Simulation summary

## Zr6Sn3N2 (C2/m)
BEEF-vdW results
remark: doubtful: it includes the strain energy of another functional's geometry
formation enthalpy: -0.79 eV per atom